First-principles data

Calculations on triclinic C16H4F6P2Te2 (space group P-1) with r2SCAN+D3(BJ) (remark: doubtful) yield a conduction-band effective mass of 4.94 m_e.
With GGA-PBEsol, we obtain for monoclinic In3AlScYTe6 (space group C2) (C2 chemical order, 47% hetero-pairs) a formation enthalpy of -0.63 eV per atom.
With EAM (force field), we obtain for triclinic Ag12PtNi (space group P-1) a bulk elastic modulus of 109 GPa.
With OFR2, we obtain for InGaN2 (space group P-3m1) a conduction-band effective mass of 0.08 m_e.
Calculations on orthorhombic CuNpCsS3 (space group Cmcm) (+3% [010] uniaxial strain, lateral dimensions fixed) with GGA-PBEsol yield a density of states within about 0.4 eV of the Fermi energy of 1.002 states/eV per atom, a near-EF spin polarization of 99.99 %, a maximum local spin moment of 2.932 μ_B, a ΔE vs. the undeformed cell of 3.160 meV per atom and an applied uniaxial stress (σ > 0 for tension) of 1.312 GPa.
With r²SCAN, we obtain for orthorhombic Al7CoTa2Ti2 (space group Imm2) (-0.5% biaxial strain parallel to (001)) a magnetic moment of 0.10 μB/atom.
With r²SCAN, we obtain for tetragonal Pt3Mn (space group P4/mmm) ((001) biaxial strain, ε∥ = +2.4%, ε⊥ = 0) (remark: doubtful) a ΔE vs. the undeformed cell of 24.69 meV per atom.
Calculations on tetragonal NiFeMn8Ti10 (space group I4/mmm) with r²SCAN (remark: doubtful: the cells may be in different spin or electronic states, so their differences needn't come from the stated change) yield a formation enthalpy of -0.13 eV per atom.
Calculations on tetragonal AlCr4 (space group I4/m) with HSEsol+SOC yield a density of states within about 0.2 eV of the Fermi energy of 0.432 states/eV per atom.
With LDA, we obtain for CuAu-ordered Ga2PAs (space group P-4m2) (+2% biaxial strain parallel to (001)) a mean atomic volume of 21.5 Å³/atom.
With PET-OMat-S (machine-learned potential), we obtain for K2Ta2Se3S (space group P3m1) (remark: without LO-TO splitting) a highest phonon wavenumber at q = 0 (without LO–TO splitting) of 350 1/cm.
With GGA-PBEsol, we obtain for tetragonal MnLi2GeSe4 (space group I-42m) a lowest zone-center optical phonon frequency (negative if imaginary) of 59.11 1/cm.